RPBE run on diffusion of the pair of substitutional Co and a vacancy on Cu sites along the (112)[1-10] symmetric tilt grain boundary in θ-CuAl2 (remark: not checked against measurements) finished: defect formation energy at the boundary minus that of the same defect in bulk CuAl2 = -1.06 eV